Relaxed structures from a DFT study of K on In's site in In3AlAs4 (P-43m)

They can include metastable forms and reference structures, such as a clean host or a free molecule. Learned potentials proposed many of the starting structures, and made any amorphous part.

A periodic cell (Al6As24In17K, atomic moments summing to 1.1 μB), relaxed in r2SCAN+rVV10 with forces of up to 0.12 eV/Å left:
48
Lattice="-5.9727 -5.9727 5.9727 -5.9727 5.9727 5.9727 -5.9727 0 -11.9455" pbc="T T T"
In -8.879 0.071 -8.881
As -7.196 1.52 -7.53
As -10.515 -1.388 -7.396
In -8.891 -3 -6.139
In -8.861 2.9 -6.093
Al -6.091 0.013 -5.982
As -10.173 -5.046 -5.024
As -10.476 1.43 -4.614
As -13.277 -1.486 -4.497
As -7.472 -1.464 -4.515
As -4.579 1.371 -4.52
K -10.944 -2.901 -3.171
In -11.869 3.003 -3.074
In -2.987 -0.012 -2.972
In -8.902 0.137 -2.981
In -5.993 -2.927 -2.923
As -13.307 1.42 -1.548
As -4.545 -1.411 -1.39
As -7.345 1.495 -1.388
As -10.566 4.53 -1.388
As -10.23 -1.027 -0.999
Al -5.962 0.009 0.037
In -8.98 2.994 0.021
In -8.942 -3.029 0.127
Al -12.043 0.129 0.134
As -13.352 -1.503 1.435
As -1.474 -1.448 1.439
As -4.488 1.407 1.419
As -7.412 4.545 1.433
As -7.38 -1.416 1.49
As -10.528 1.497 1.52
In -5.942 2.955 2.913
In -11.859 -2.963 3.008
In -5.925 -2.988 3.012
In -14.91 -0.133 3.029
In -8.947 0.029 3.028
As -7.425 -4.52 4.526
As -13.426 1.445 4.532
As -7.382 1.477 4.531
As -4.511 4.483 4.481
As -10.501 -1.394 4.578
Al -6.09 5.827 5.834
In -8.911 -2.927 6.023
Al -11.981 0.013 5.976
Al -6.049 -0.008 5.991
In -8.981 2.958 5.983
As -10.533 1.413 7.406
In -8.922 -0.065 8.875

A periodic cell (Al12As48In35K, atomic moments summing to 1.1 μB), relaxed in r2SCAN+rVV10:
96
Lattice="5.9727 11.9455 5.9727 5.9727 5.9727 -11.9455 -5.9727 11.9455 -5.9727" pbc="T T T"
As 1.392 16.461 -13.368
As 4.49 19.343 -13.408
In 2.989 14.9 -11.985
Al -0.089 17.929 -11.993
Al 5.925 17.903 -11.963
In 3.041 8.995 -11.889
Al 5.871 11.903 -11.946
In 3.019 20.858 -11.83
As 1.461 13.328 -10.556
As 7.351 13.363 -10.553
As 4.662 10.422 -10.462
As -1.42 16.457 -10.522
As 4.517 16.468 -10.53
As 1.385 19.302 -10.513
As 7.364 19.332 -10.547
As 4.581 22.466 -10.47
K 6.948 8.99 -9.053
In 3.038 11.857 -9.043
In 0.051 14.903 -9.03
In 5.952 14.916 -8.962
In 2.972 17.9 -8.96
In 5.966 26.86 -8.99
In 3.065 6.055 -8.906
In 6.001 20.883 -8.926
In 2.974 23.892 -8.945
As 4.722 7.494 -7.522
As -1.36 13.322 -7.491
As 1.47 10.484 -7.427
As 4.502 13.358 -7.424
As 1.404 16.464 -7.416
As 7.383 16.478 -7.419
As 4.546 19.318 -7.407
As 10.476 19.336 -7.433
As 1.414 22.444 -7.409
As 7.428 22.442 -7.394
As 4.546 25.315 -7.407
As 7.703 10.93 -6.966
In 3.07 8.875 -6.077
In -2.934 14.915 -6.147
Al 0.005 5.964 -5.971
Al 0.034 11.905 -6.012
In 2.972 14.922 -5.989
In 8.928 14.936 -5.967
Al -0.049 17.874 -6.004
Al 5.984 17.91 -5.964
In 2.979 20.877 -5.996
Al 5.978 23.868 -5.999
Al 5.873 12.064 -5.839
As -4.216 12.894 -5.022
As 1.471 7.387 -4.59
As -1.382 10.447 -4.601
As 1.413 13.358 -4.562
As -1.494 16.451 -4.55
As 4.535 16.48 -4.559
As 1.414 19.283 -4.604
As 7.432 19.328 -4.553
As 4.556 22.424 -4.578
As 4.498 10.494 -4.544
As 7.384 13.439 -4.464
As 10.489 16.479 -4.546
In 0.001 20.863 -3.087
In 2.977 5.94 -3.014
In 0.051 8.92 -3.029
In 5.955 8.952 -2.997
In -2.946 11.792 -2.987
In 2.965 11.938 -2.988
In -0.015 14.913 -3.009
In 2.975 17.901 -3.005
In 5.997 20.881 -3.005
In 2.997 23.867 -3.048
In 5.961 15.003 -2.927
As 1.386 4.542 -1.453
As -1.415 7.405 -1.484
As 4.552 19.316 -1.459
As 1.448 22.377 -1.537
As 4.516 7.383 -1.449
As 1.396 10.517 -1.44
As 4.532 13.374 -1.44
As 1.409 16.47 -1.449
As 7.436 16.534 -1.423
As -1.397 19.393 -1.421
In 2.955 8.945 -0.026
Al 5.955 11.933 -0.02
In 2.97 14.918 -0.008
In 8.954 14.929 -0.014
Al 0 17.902 -0.013
In 2.987 20.86 -0.042
As 4.516 10.505 1.395
As 7.394 13.357 1.398
As 4.537 16.474 1.411
As 1.428 19.327 1.41
In 3.015 6.085 2.959
In 2.954 11.935 2.955
In 5.96 14.899 2.962
In 2.984 17.902 2.975
Al 5.879 11.786 5.807

A periodic cell (Al6As24In17K, charge -1, atomic moments summing to 0.5 μB), relaxed in r2SCAN+rVV10 with forces of up to 0.11 eV/Å left:
48
Lattice="-5.9727 -5.9727 5.9727 -5.9727 5.9727 5.9727 -5.9727 0 -11.9455" pbc="T T T"
In -8.913 -0.019 -8.956
As -7.319 1.401 -7.5
As -10.499 -1.437 -7.412
In -8.933 2.838 -6.078
In -9.07 -3.145 -5.996
Al -6.118 -0.068 -6.005
As -10.679 -4.665 -4.645
As -10.557 1.4 -4.572
As -4.628 1.367 -4.566
As -7.502 -1.532 -4.545
In -3.017 -0.023 -3.028
In -8.866 0.122 -3.033
In -11.957 2.979 -3.015
In -6.031 -2.932 -2.902
K -11.31 -2.602 -2.689
As -13.398 1.398 -1.497
As -4.547 -1.421 -1.407
As -7.322 1.514 -1.444
As -10.551 4.524 -1.436
As -9.988 -0.853 -0.817
Al -5.969 0.011 0.001
In -8.989 2.977 -0.026
In -8.907 -3.087 0.103
Al -12.037 0.119 0.109
As -13.413 -1.486 1.374
As -4.506 1.399 1.394
As -7.424 4.531 1.387
As -7.362 -1.44 1.468
As -10.554 1.521 1.515
In -15.054 -0.048 2.844
In -11.891 -2.913 2.945
In -5.943 2.976 2.893
In -5.935 -3.013 3.015
In -8.948 0.026 2.975
As -4.493 4.46 4.447
As -7.418 -4.598 4.488
As -10.489 -1.407 4.531
As -13.462 1.371 4.468
As -7.382 1.469 4.476
Al -5.969 5.84 5.848
In -8.917 -2.991 5.95
Al -11.991 -0.008 5.922
Al -6.053 -0.034 5.922
In -8.982 2.927 5.954
As -7.346 -1.499 7.342
As -7.427 4.491 7.344
As -10.558 1.396 7.372
In -8.922 -0.087 8.823

A periodic cell (Al12As48In35K, charge -1, atomic moments summing to 0.5 μB), relaxed in r2SCAN+rVV10:
96
Lattice="5.9727 11.9455 5.9727 5.9727 5.9727 -11.9455 -5.9727 11.9455 -5.9727" pbc="T T T"
As 1.305 19.253 -16.598
In 2.973 11.947 -14.919
As 1.41 16.495 -13.378
As 4.472 19.318 -13.425
Al 5.876 11.897 -11.953
In 2.954 14.911 -11.967
Al -0.095 17.887 -11.966
Al 5.908 17.908 -11.962
In 3.036 8.973 -11.904
In 3.071 20.851 -11.819
As 4.604 10.455 -10.502
As 1.416 13.357 -10.524
As 7.345 13.351 -10.534
As -1.447 16.457 -10.479
As 4.503 16.474 -10.518
As 1.371 19.327 -10.531
As 7.344 19.338 -10.54
As 7.396 25.324 -10.521
As 4.596 22.48 -10.437
In 3.017 11.873 -9.051
In 0.014 8.946 -8.961
In -2.97 11.957 -8.98
In 0.003 14.901 -8.965
In 5.947 14.918 -8.951
In 2.956 17.918 -8.96
In 8.924 17.924 -8.981
In 5.957 26.882 -8.963
In 3.032 6.021 -8.919
In 6.008 20.892 -8.902
In 2.976 23.912 -8.934
K 6.618 9.302 -8.626
As 4.626 7.41 -7.445
As 1.463 10.496 -7.414
As -1.4 13.354 -7.411
As 4.508 13.351 -7.41
As 1.405 16.48 -7.404
As 7.381 16.484 -7.413
As 4.535 19.327 -7.398
As 10.491 19.315 -7.42
As 1.414 22.459 -7.408
As 7.423 22.452 -7.374
As 4.543 25.322 -7.385
As 7.913 11.102 -6.799
In 3.013 8.844 -6.037
Al 0.011 11.903 -5.999
In -3.078 14.8 -5.998
In 2.963 14.917 -5.974
In 8.941 14.946 -5.959
Al -0.058 17.873 -5.984
Al 5.969 17.908 -5.959
In 2.972 20.889 -5.983
Al 5.97 23.871 -5.973
Al -0.022 5.967 -5.944
Al 5.898 12.069 -5.824
As -1.427 10.506 -4.564
As 4.49 10.496 -4.555
As 1.391 13.37 -4.551
As -1.517 16.439 -4.568
As 10.498 16.49 -4.553
As 1.394 19.31 -4.591
As 7.408 19.334 -4.552
As 4.536 22.44 -4.554
As 1.404 7.401 -4.541
As 4.515 16.49 -4.543
As 7.375 13.477 -4.441
In -3.088 11.932 -3.107
In 0.03 20.923 -3.057
In 2.948 5.95 -2.99
In -0.015 8.962 -3.005
In 5.947 8.965 -2.991
In 2.956 11.943 -2.991
In -0.048 14.927 -2.992
In 2.959 17.927 -2.993
In -2.898 18.046 -3.013
In 5.933 15.018 -2.894
As 1.455 22.425 -1.507
As 1.404 4.533 -1.426
As -1.431 7.421 -1.449
As 4.517 7.391 -1.439
As 1.393 10.525 -1.43
As 4.517 13.37 -1.423
As 1.4 16.485 -1.446
As 7.411 16.539 -1.397
As 4.54 19.329 -1.436
As -1.36 19.429 -1.414
Al -0.004 23.804 -0.086
In 2.945 8.94 -0.013
Al 5.951 11.936 -0.005
In 2.949 14.922 0
In 8.943 14.932 0.007
Al 0.005 17.916 0.006
In 2.984 20.895 -0.02
As 4.502 10.513 1.404
As 7.378 13.365 1.417
As 4.507 16.475 1.432
In 5.95 14.916 2.992

A periodic cell (Al6As24In17K, charge -1, atomic moments summing to 0.5 μB), relaxed in r2SCAN+rVV10:
48
Lattice="-5.9727 -5.9727 5.9727 -5.9727 5.9727 5.9727 -5.9727 0 -11.9455" pbc="T T T"
In -8.86 -0.029 -8.886
As -7.232 1.422 -7.485
As -10.463 -1.464 -7.371
As -10.458 4.468 -7.4
Al -6.053 -0.078 -5.984
In -8.895 2.794 -6.037
Al -11.875 5.905 -5.963
In -9.04 -3.176 -5.917
As -10.704 -4.534 -4.455
As -7.459 -1.522 -4.545
As -4.603 1.341 -4.514
As -10.531 1.367 -4.527
In -8.872 0.022 -2.978
In -2.982 -0.046 -2.989
In -11.945 2.966 -2.986
In -6.003 -2.926 -2.899
K -11.913 -2.15 -2.919
As -13.369 1.371 -1.452
As -4.521 -1.433 -1.372
As -7.315 1.464 -1.435
As -10.514 4.495 -1.414
As -10.081 -1.071 -0.928
Al -5.97 -0.018 0.036
In -8.968 2.918 -0.014
In -8.93 -3.161 0.066
Al -11.96 0.052 0.118
As -13.436 -1.469 1.388
As -7.419 4.535 1.372
As -7.413 -1.462 1.45
As -4.517 1.362 1.475
As -10.547 1.501 1.532
In -11.938 -2.93 2.934
In -15.038 -0.022 2.897
In -5.93 3.047 2.901
In -5.971 -2.941 3.025
In -8.95 0.006 2.986
As -7.361 1.5 4.441
As -7.349 -4.622 4.51
As -10.509 -1.45 4.507
As -13.399 1.357 4.484
In -8.994 -3.139 5.894
Al -11.951 -0.021 5.933
Al -5.976 0.031 5.866
In -8.947 2.914 5.978
As -7.749 -1.166 6.98
As -10.593 1.452 7.398
As -7.403 4.49 7.382
In -9.027 0.001 8.924

A periodic cell (Al6As24In17K), relaxed in HSE06:
48
Lattice="-5.9727 -5.9727 5.9727 -5.9727 5.9727 5.9727 -5.9727 0 -11.9455" pbc="T T T"
In -8.853 -0.023 -8.88
As -7.234 1.43 -7.485
As -10.457 -1.484 -7.388
As -10.468 4.441 -7.382
Al -6.054 -0.069 -5.987
In -8.886 2.787 -6.029
Al -11.871 5.915 -5.955
In -9.036 -3.18 -5.919
As -7.448 -1.541 -4.555
As -10.695 -4.524 -4.457
As -4.601 1.343 -4.516
As -10.532 1.372 -4.512
K -11.945 -2.154 -2.95
In -8.843 0.027 -3.007
In -2.985 -0.045 -2.989
In -11.943 2.978 -2.986
In -5.997 -2.944 -2.909
As -13.354 1.375 -1.456
As -4.522 -1.44 -1.385
As -7.331 1.462 -1.428
As -10.518 4.511 -1.422
As -10.071 -1.07 -0.928
Al -5.961 -0.018 0.024
In -8.968 2.947 -0.02
In -8.907 -3.187 0.079
Al -11.984 0.064 0.144
As -13.435 -1.479 1.404
As -7.416 -1.456 1.434
As -7.417 4.529 1.389
As -4.521 1.35 1.489
As -10.524 1.492 1.517
In -11.933 -2.944 2.944
In -15.042 -0.015 2.898
In -5.936 3.028 2.915
In -5.979 -2.955 3.015
In -8.95 -0.006 2.984
As -7.348 -4.625 4.51
As -10.499 -1.448 4.528
As -13.393 1.348 4.479
As -7.381 1.484 4.46
Al -5.924 0.052 5.837
In -9.018 -3.179 5.881
Al -11.957 -0.023 5.947
In -8.944 2.942 5.985
As -7.817 -1.097 6.924
As -10.574 1.45 7.394
As -7.396 4.506 7.391
In -9.063 0.022 8.98

A periodic cell (Al6As24In17K, charge -1, net moment 1 μB), relaxed in HSE06:
48
Lattice="-5.9727 -5.9727 5.9727 -5.9727 5.9727 5.9727 -5.9727 0 -11.9455" pbc="T T T"
In -8.935 -0.045 -8.95
As -7.368 1.335 -7.444
In -8.957 2.827 -6.055
In -9.077 -3.149 -5.963
Al -6.101 -0.093 -5.98
As -4.621 1.364 -4.555
As -10.708 -4.56 -4.532
As -7.479 -1.556 -4.53
As -10.575 1.391 -4.546
In -3.007 -0.025 -3.015
In -8.867 0.089 -3.048
In -11.969 2.974 -2.987
In -6.022 -2.943 -2.878
K -11.626 -2.481 -2.57
As -13.404 1.388 -1.475
As -7.338 1.497 -1.451
As -4.537 -1.419 -1.392
As -10.54 4.528 -1.44
As -9.973 -0.885 -0.833
Al -5.967 0.018 0.01
In -8.981 2.979 -0.031
In -8.906 -3.113 0.091
Al -12.01 0.131 0.133
As -13.425 -1.476 1.367
As -4.509 1.41 1.414
As -7.421 4.536 1.387
As -7.378 -1.441 1.455
As -10.534 1.531 1.527
In -15.058 -0.022 2.845
In -11.922 -2.919 2.932
In -5.935 3.011 2.912
In -5.962 -3.012 3.014
In -8.943 0.02 2.979
As -7.414 -4.6 4.509
As -4.542 -1.463 4.541
As -10.512 -1.414 4.506
As -13.447 1.356 4.48
As -7.379 1.488 4.462
In -8.954 -3.001 5.92
Al -11.973 -0.006 5.934
Al -6.051 -0.018 5.902
Al -5.933 5.903 5.919
In -8.961 2.937 5.966
As -7.407 -1.459 7.262
As -10.554 1.417 7.382
As -7.409 4.505 7.365
In -8.931 -0.079 8.824
As -10.461 -1.482 10.457

A periodic cell (Al6As24In17K, charge -2), relaxed in HSE06:
48
Lattice="-5.9727 -5.9727 5.9727 -5.9727 5.9727 5.9727 -5.9727 0 -11.9455" pbc="T T T"
In -8.927 -0.039 -8.948
As -7.337 1.344 -7.465
As -10.476 -1.464 -7.378
In -8.91 2.84 -6.055
Al -6.083 -0.088 -5.981
Al -11.874 5.902 -6.02
In -9.031 -3.153 -5.944
As -10.553 1.416 -4.576
As -4.59 1.366 -4.57
As -10.681 -4.564 -4.523
As -7.463 -1.53 -4.518
In -2.99 -0.019 -3.02
In -8.919 0.059 -3.036
In -11.942 2.975 -2.986
In -6.01 -2.917 -2.861
K -11.504 -2.475 -2.499
As -16.401 -1.475 -1.491
As -13.38 1.393 -1.473
As -7.318 1.505 -1.494
As -4.521 -1.395 -1.373
As -10.51 4.528 -1.433
As -9.803 -0.738 -0.724
In -8.924 -3.061 0.044
Al -5.989 0.027 0.015
In -8.966 2.935 -0.028
Al -11.939 0.09 0.075
As -13.382 -1.466 1.363
As -4.499 1.417 1.411
As -7.406 4.527 1.382
As -7.336 -1.486 1.477
As -10.56 1.553 1.547
In -15.015 -0.031 2.848
In -11.879 -2.914 2.938
In -8.927 0.024 2.925
In -5.916 3.015 2.923
In -5.92 -3.008 3.038
As -7.386 -4.605 4.518
As -10.462 -1.4 4.51
As -13.429 1.362 4.491
As -7.373 1.479 4.455
In -8.913 -2.989 5.937
Al -11.951 -0.008 5.93
Al -6.032 -0.012 5.907
In -8.948 2.94 5.963
As -7.337 -1.483 7.303
As -10.529 1.409 7.389
As -7.391 4.508 7.368
In -8.887 -0.077 8.82

A periodic cell (Al6As24In17K, charge -1, net moment 1 μB), relaxed in HSE06:
48
Lattice="-5.9727 -5.9727 5.9727 -5.9727 5.9727 5.9727 -5.9727 0 -11.9455" pbc="T T T"
In -8.92 -0.049 -8.944
As -10.495 -1.459 -7.394
As -7.367 1.319 -7.416
In -9.039 -3.13 -5.956
Al -6.063 -0.086 -5.972
In -8.931 2.849 -6.045
Al -11.876 5.904 -6.025
As -4.582 1.381 -4.556
As -10.656 -4.573 -4.544
As -7.438 -1.549 -4.522
As -10.548 1.41 -4.546
In -8.845 0.094 -3.06
In -2.979 -0.017 -3.013
In -11.942 2.981 -2.979
In -5.988 -2.95 -2.877
K -11.599 -2.544 -2.561
As -16.408 -1.477 -1.491
As -13.378 1.401 -1.466
As -4.508 -1.416 -1.397
As -7.317 1.491 -1.445
As -10.508 4.533 -1.434
As -9.967 -0.882 -0.866
Al -5.93 0.023 0.012
In -8.946 2.988 -0.027
In -8.864 -3.08 0.099
Al -11.978 0.137 0.129
As -13.384 -1.472 1.376
As -4.475 1.418 1.416
As -7.387 4.544 1.394
As -7.337 -1.429 1.47
As -10.497 1.531 1.523
In -11.89 -2.925 2.945
In -15.017 -0.023 2.855
In -5.909 3.01 2.914
In -5.935 -3.013 3.025
In -8.917 0.022 2.986
As -7.388 -4.597 4.517
As -10.48 -1.413 4.517
As -13.418 1.367 4.49
As -7.356 1.494 4.467
In -8.908 -2.984 5.938
Al -11.942 0.002 5.939
Al -6.022 -0.003 5.911
In -8.931 2.951 5.97
As -7.369 -1.435 7.285
As -10.524 1.429 7.384
As -7.38 4.512 7.372
In -8.906 -0.061 8.836

A periodic cell (Al6As24In17K), relaxed in DD-RSH-CAM:
48
Lattice="-5.9727 -5.9727 5.9727 -5.9727 5.9727 5.9727 -5.9727 0 -11.9455" pbc="T T T"
In -8.847 -0.02 -8.877
As -7.213 1.441 -7.498
As -10.455 -1.482 -7.384
As -10.468 4.442 -7.372
Al -6.058 -0.066 -5.992
In -8.881 2.78 -6.033
Al -11.868 5.918 -5.95
In -9.041 -3.186 -5.916
As -7.448 -1.54 -4.564
As -4.609 1.337 -4.517
As -10.534 1.369 -4.514
As -10.715 -4.512 -4.444
In -8.845 0.023 -3.008
In -2.985 -0.045 -2.989
In -11.943 2.98 -2.986
In -5.999 -2.941 -2.909
K -11.944 -2.137 -2.95
As -13.352 1.372 -1.454
As -4.523 -1.436 -1.379
As -7.327 1.459 -1.428
As -10.52 4.516 -1.418
As -10.074 -1.069 -0.926
Al -5.963 -0.018 0.025
In -8.969 2.944 -0.021
In -8.913 -3.194 0.073
Al -11.986 0.061 0.141
As -13.438 -1.477 1.4
As -7.42 -1.456 1.425
As -7.416 4.531 1.384
As -4.524 1.344 1.492
As -10.53 1.489 1.514
In -11.932 -2.94 2.944
In -15.048 -0.011 2.894
In -5.935 3.031 2.916
In -5.98 -2.951 3.014
In -8.95 -0.005 2.983
As -7.34 -4.63 4.512
As -10.495 -1.447 4.536
As -13.389 1.341 4.476
As -7.375 1.48 4.463
Al -5.922 0.048 5.84
In -9.012 -3.185 5.887
Al -11.956 -0.023 5.947
In -8.943 2.939 5.986
As -7.813 -1.097 6.922
As -10.578 1.447 7.394
As -7.394 4.51 7.387
In -9.06 0.017 8.981

A periodic cell (Al6As24In17K, charge -1, net moment 1 μB), relaxed in DD-RSH-CAM:
48
Lattice="-5.9727 -5.9727 5.9727 -5.9727 5.9727 5.9727 -5.9727 0 -11.9455" pbc="T T T"
In -8.932 -0.042 -8.95
As -7.352 1.343 -7.454
As -10.515 -1.459 -7.401
In -8.955 2.823 -6.058
In -9.084 -3.153 -5.96
Al -6.104 -0.092 -5.984
As -4.629 1.359 -4.558
As -10.729 -4.549 -4.521
As -7.478 -1.557 -4.538
As -10.579 1.389 -4.549
In -8.87 0.083 -3.051
In -3.008 -0.025 -3.016
In -11.969 2.975 -2.986
In -6.024 -2.941 -2.876
K -11.616 -2.469 -2.559
As -16.433 -1.477 -1.483
As -13.405 1.385 -1.473
As -7.336 1.493 -1.451
As -4.538 -1.416 -1.387
As -10.542 4.533 -1.437
As -9.968 -0.876 -0.825
Al -5.969 0.018 0.011
In -8.982 2.977 -0.033
In -8.913 -3.118 0.085
Al -12.011 0.128 0.129
As -13.427 -1.474 1.361
As -7.379 -1.442 1.449
As -4.512 1.406 1.413
As -7.419 4.538 1.383
As -10.541 1.529 1.524
In -15.064 -0.019 2.84
In -11.923 -2.917 2.931
In -5.933 3.013 2.913
In -5.962 -3.01 3.015
In -8.943 0.021 2.977
As -7.41 -4.604 4.512
As -10.511 -1.411 4.51
As -13.447 1.348 4.478
As -7.374 1.485 4.465
In -8.952 -3.003 5.922
Al -11.973 -0.006 5.933
Al -6.051 -0.021 5.904
Al -5.93 5.907 5.922
In -8.96 2.936 5.967
As -7.392 -1.469 7.269
As -10.557 1.413 7.381
As -7.405 4.509 7.361
In -8.927 -0.083 8.822

A periodic cell (Al6As24In17K, charge -2), relaxed in DD-RSH-CAM:
48
Lattice="-5.9727 -5.9727 5.9727 -5.9727 5.9727 5.9727 -5.9727 0 -11.9455" pbc="T T T"
In -8.924 -0.036 -8.948
As -7.321 1.352 -7.477
As -10.475 -1.459 -7.372
In -8.906 2.836 -6.06
Al -6.087 -0.087 -5.985
Al -11.872 5.905 -6.016
In -9.037 -3.158 -5.939
As -10.558 1.416 -4.581
As -4.597 1.361 -4.575
As -10.703 -4.553 -4.51
As -7.463 -1.531 -4.525
In -2.991 -0.02 -3.022
In -8.923 0.057 -3.041
In -11.942 2.977 -2.984
In -6.013 -2.914 -2.858
K -11.495 -2.464 -2.488
As -16.401 -1.469 -1.485
As -13.38 1.39 -1.471
As -7.316 1.501 -1.495
As -4.522 -1.391 -1.367
As -10.511 4.532 -1.43
As -9.801 -0.733 -0.718
In -8.928 -3.066 0.041
Al -5.992 0.028 0.016
In -8.967 2.931 -0.029
Al -11.941 0.088 0.072
As -13.383 -1.465 1.357
As -4.502 1.414 1.408
As -7.405 4.528 1.378
As -7.335 -1.488 1.472
As -10.569 1.552 1.545
In -15.022 -0.028 2.842
In -11.877 -2.911 2.937
In -8.927 0.024 2.921
In -5.914 3.017 2.924
In -5.918 -3.007 3.041
As -7.383 -4.609 4.521
As -10.46 -1.397 4.515
As -13.43 1.354 4.489
As -7.368 1.475 4.457
In -8.91 -2.99 5.94
Al -11.952 -0.008 5.929
Al -6.034 -0.016 5.909
In -8.947 2.938 5.964
As -7.32 -1.494 7.311
As -10.532 1.404 7.388
As -7.388 4.511 7.365
In -8.882 -0.082 8.817

A periodic cell (Al6As24In17K, charge -1, net moment 1 μB), relaxed in DD-RSH-CAM:
48
Lattice="-5.9727 -5.9727 5.9727 -5.9727 5.9727 5.9727 -5.9727 0 -11.9455" pbc="T T T"
In -8.917 -0.048 -8.944
As -10.496 -1.455 -7.389
As -7.353 1.326 -7.426
In -9.045 -3.134 -5.953
Al -6.065 -0.085 -5.975
In -8.928 2.846 -6.048
Al -11.874 5.907 -6.023
As -4.589 1.376 -4.56
As -10.676 -4.563 -4.534
As -7.436 -1.55 -4.529
As -10.552 1.408 -4.55
In -8.848 0.089 -3.063
In -2.981 -0.017 -3.014
In -11.942 2.982 -2.978
In -5.99 -2.949 -2.875
K -11.59 -2.534 -2.55
As -16.408 -1.473 -1.486
As -13.378 1.398 -1.464
As -4.509 -1.413 -1.391
As -7.316 1.486 -1.446
As -10.51 4.538 -1.432
As -9.963 -0.875 -0.859
Al -5.932 0.023 0.012
In -8.947 2.986 -0.028
In -8.869 -3.084 0.093
Al -11.979 0.134 0.126
As -13.385 -1.47 1.371
As -4.477 1.415 1.414
As -7.385 4.546 1.39
As -7.337 -1.429 1.464
As -10.503 1.529 1.521
In -11.89 -2.924 2.944
In -15.022 -0.02 2.85
In -5.907 3.012 2.914
In -5.935 -3.012 3.026
In -8.918 0.023 2.984
As -7.385 -4.601 4.52
As -10.48 -1.411 4.521
As -13.418 1.359 4.489
As -7.351 1.491 4.47
In -8.905 -2.985 5.94
Al -11.941 0.002 5.938
Al -6.022 -0.005 5.913
In -8.93 2.949 5.971
As -7.354 -1.444 7.292
As -10.527 1.425 7.383
As -7.376 4.515 7.369
In -8.903 -0.064 8.834
